Computed values

compound	space group	case	theory	remark	formation energy [eV]
ZIS	-	V_In⁰ (4-fold site) in a sheet, relative to the pure elements, supercell of 28 atoms	PBE+D3	doubtful: it includes the strain energy of another functional's geometry	3.12
lanthanum yttrium oxide	P2₁/m, no. 11	V_La⁰, relative to the pure elements, supercell of 30 atoms	DFT (LDA)	-	12.89